Calculated properties

At the r2SCAN+rVV10 level, Mn substituting for Co (site 1 of 2) in YCo3O6 [C2/m] (1 in 9) (remark: doubtful: the cell isn't fully relaxed) shows a net spin magnetic moment per cell of 10 μB and a largest local spin magnetic moment μ_spin of 2.777 μB.

At the r²SCAN level, Cu on the Mn site in triclinic F6 Mn1 Sn1 [#2] (substitution level 1/4) shows a net spin magnetic moment per cell of 4 μB and a largest local spin magnetic moment μ_spin of 4.421 μB.

According to GGA-PBEsol, Ge on the B site in monoclinic B1 Ba1 F3 O1 [#14] (substitution level 1/8) has a net spin magnetic moment per cell of 1 μB and a largest local spin magnetic moment μ_spin of 0.167 μB.

According to GGA-PBEsol, a neutral Se vacancy (next to 4 Mn and 1 Rh) in triclinic Mn2 Rh1 Se4 [#1] (35-atom supercell) (remark: doubtful: the result may have an error that comes from the set-up or the analysis) has a net spin magnetic moment per cell of 0.033 μB.

According to vdW-DF, Cu on the Fe site (next to 4 Co, 4 Fe, 2 Ni and 2 Pt) in orthorhombic Co1 Fe4 Ni2 Pt1 [#25] (substitution level 1/16) has a net spin magnetic moment per cell of 54.63 μB and a largest local spin magnetic moment μ_spin of 2.823 μB.

According to r²SCAN, vanadium on the Bi site in rhombohedral Ba2 Bi1 O6 Ta1 [#148] (substitution level 1/4) has a net spin magnetic moment per cell of 2 μB and a largest local spin magnetic moment μ_spin of 1.714 μB.

According to LAK, Au on the Hg site in rhombohedral ordered Cd0.5Hg0.5S [#166] (substitution level 1/7) (remark: doubtful) has a net spin magnetic moment per cell of 0.333 μB and a largest local spin magnetic moment μ_spin of 0.044 μB.

According to optPBE-vdW, Mg on the Ga site (next to 1 P and 3 Sb) in trigonal ordered In0.25Ga0.75P0.75Sb0.25 [#156] (substitution level 1/12) (remark: doubtful: the moment doesn't fit the electron count, so bands are partly filled on this k-mesh) has a net spin magnetic moment per cell of 0.652 μB and a largest local spin magnetic moment μ_spin of 0.076 μB.

According to DFT-LDA, Sr on the Rb site (6-fold site) in cubic H6 Rb3 Rh1 [#225] (substitution level 1/12) (remark: doubtful) has a net spin magnetic moment per cell of 0.000 μB and a largest local spin magnetic moment μ_spin of 0.000 μB.

At the DFT-LDA level, N substituting for O (site 4 of 4) in BaSr2Ti3O9 [P4/mmm] (11.1% N) shows a net spin magnetic moment per cell of 1 μB and a largest local spin magnetic moment μ_spin of 0.617 μB.

According to PBEsol+D3(BJ), Pb on the Al site (site 3 of 3) in rhombohedral Al3 As3 Ga4 P4 [#160] (substitution level 1/9) (remark: doubtful: the k-mesh, or the interpolation on it, may be too coarse) has a net spin magnetic moment per cell of 0.241 μB and a largest local spin magnetic moment μ_spin of 0.026 μB.

According to MS0, B on the C site in monoclinic C1 N2 Rb2 [#12] (substitution level 1/7) has a net spin magnetic moment per cell of 1 μB and a largest local spin magnetic moment μ_spin of 0.359 μB.

According to Hartree-Fock, Pb on the In site in tetragonal In1 O1 [#139] (Pb doping level: 10%) has a net spin magnetic moment per cell of 1 μB and a largest local spin magnetic moment μ_spin of 0.157 μB.

According to r²SCAN, a neutral As-on-In antisite (site 5 of 5) in trigonal As2 Ga1 In5 P4 [#156] (36-atom supercell) has a net spin magnetic moment per cell of 0.000 μB and a largest local spin magnetic moment μ_spin of 0.000 μB.

At the r²SCAN level, a neutral As vacancy (site 3 of 3) in tetragonal Al1 As5 Ga6 Sb2 [#119] (28-atom supercell) (remark: doubtful: the moment doesn't fit the electron count, so bands are partly filled on this k-mesh) shows a net spin magnetic moment per cell of 0.500 μB and a largest local spin magnetic moment μ_spin of 0.061 μB.

According to r2SCAN+rVV10, a neutral Ni-on-As antisite in NiBiAsO5 [P-1] (32-atom cell) has a net spin magnetic moment per cell of 9 μB and a largest local spin magnetic moment μ_spin of 1.667 μB.

According to r²SCAN, a neutral K vacancy in rhombohedral Gd1 K1 Te2 [#166] (28-atom supercell) (remark: doubtful) has a net spin magnetic moment per cell of 48.83 μB and a largest local spin magnetic moment μ_spin of 6.787 μB.

At the r2SCAN+D4 level, Si on the N site in monoclinic H6NC2OCl [#11] (substitution level 1/4) shows a net spin magnetic moment per cell of 1 μB and a largest local spin magnetic moment μ_spin of 0.327 μB.

At the r²SCAN level, a neutral H interstitial in NaMnBi [P4/nmm] (24-atom cell) (remark: doubtful) shows a net spin magnetic moment per cell of 0.333 μB and a largest local spin magnetic moment μ_spin of 4.081 μB.

At the PBEsol+D3(BJ) level, Au on the B site in chalcopyrite CuBS2 (substitution level 1/8) (remark: doubtful) shows a net spin magnetic moment per cell of 0.397 μB and a largest local spin magnetic moment μ_spin of 0.034 μB.

According to PBEsol+SOC, Cr on the Ga site in zinc-blende GaN (Cr doping level: 12.5%) has a net spin magnetic moment per cell of 2.984 μB, a largest local spin magnetic moment μ_spin of 2.654 μB and a maximum absolute local orbital moment of 0.038 μB.

According to r²SCAN, a neutral Cs vacancy in triclinic Br2 Cs1 F1 Sn1 [#2] (30-atom supercell) has a net spin magnetic moment per cell of 1 μB and a largest local spin magnetic moment μ_spin of 0.134 μB.

According to r2SCAN+D3(BJ), Sr on the K site in vacancy-ordered double perovskite K2TiCl6 (substitution level 1/8) has a net spin magnetic moment per cell of 1 μB and a largest local spin magnetic moment μ_spin of 0.235 μB.

At the WC level, a neutral Ga vacancy (site 4 of 4) in triclinic Al3 As1 Ga4 Sb6 [#1] (42-atom supercell) (remark: doubtful) shows a net spin magnetic moment per cell of 1.004 μB and a largest local spin magnetic moment μ_spin of 0.092 μB.